We ran r2SCAN meta-GGA on Er2Pt2In (space group P4/mbm) and found that its net magnetic moment is 1.16 μB/atom.

We ran r2SCAN meta-GGA on Mn2IrCo2PdGa2 (space group P-4m2) and found that its net magnetic moment is 1.19 μB/atom.

We ran PBEsol+SOC on MnAl (space group P4/mmm) (-1.5% [001] uniaxial strain) and found that its net magnetic moment is 1.12 μB/atom.

When CuNi (space group Pmma) (in the CuPt lattice) is calculated with r2SCAN+SOC, the net magnetic moment is 0.28 μB/atom.